{"formula": "MgMnSeTe", "sg": "Pmm2", "xc": "r²SCAN", "remark": "not the ground state", "lowest optical-branch frequency at the BZ center (negative for an imaginary mode) [1/cm]": 63.62}
{"formula": "HfZr3Si4", "sg": "Pm", "case": "on the lattice of HfTi3Si4", "xc": "LDA", "electronic density of states near the Fermi level (within about 0.4 eV) [states/eV per atom]": 0.244}
{"formula": "N2NbTa", "sg": "P-6m2", "case": "+3% biaxial strain in the (11-20) plane, other dimensions held", "xc": "PET-MAD-S 1.6 (machine-learned potential)", "lowest optical-branch frequency at the BZ center (negative for an imaginary mode) [1/cm]": 136.6}
{"formula": "Cu4S3Se", "sg": "P3m1", "xc": "MACE-MPA-0 (machine-learned potential)", "G_Hill [GPa]": 19.55, "VRH-averaged elastic modulus E [GPa]": 53.69, "C11 [GPa]": 96.00, "C12 [GPa]": 60.72, "C13 [GPa]": 51.73, "C33 [GPa]": 116.1}
{"formula": "CdHgI4", "sg": "P-4m2", "case": "-0.75% biaxial strain in the (001) plane", "xc": "PBE+D3(BJ)", "lowest optical-branch frequency at the BZ center (negative for an imaginary mode) [1/cm]": 15.85}
{"formula": "PdNiTe4", "sg": "P2/m", "case": "+2.25% shear strain between [010] and [100]", "xc": "PBE+D3(BJ)", "electronic density of states near the Fermi level (within about 0.2 eV) [states/eV per atom]": 0.483, "strain energy Es [meV per atom]": 1.325, "τ [GPa]": 0.811}
{"formula": "NbP2", "sg": "I4/mmm", "xc": "r²SCAN", "Debye temperature derived from elastic moduli [K]": 574.0}
{"formula": "Ta2Zr", "sg": "I4/mmm", "xc": "PBEsol", "remark": "without LO-TO splitting", "highest-frequency Γ mode without LO–TO splitting [1/cm]": 175}